DFT results

Compound & Symmetry & Case & Theory & Mn–Mn interatomic distance (most energetically favourable geometry identified) [angstrom] \\
\hline
Ir & Fm-3m & Mn-Mn pair (Mn on Ir's site), 108-site supercell & r2SCAN & 4.72 \\